Calculated properties

crystal, symmetry, system, functional, remark, γ_surf [J/m²]
HfTiN(100), "Cmmm, orthorhombic", 3.5 Å film, revPBE, doubtful: it includes the strain energy of another functional's geometry, 2.1